Calculated properties

| compound | symmetry | case | functional | result |
|---|---|---|---|---|
| IrCu | Pm3̄m, #221 | - | PBEsol | formation energy from the elements 0.32 eV/atom |
| HfO₂ | Pca2₁, #29 | +2% isotropic strain within the (001) plane | SevenNet-0 (machine-learned potential) | strain energy Es 11.26 meV per atom; mean biaxial stress (tension positive) 7.439 GPa |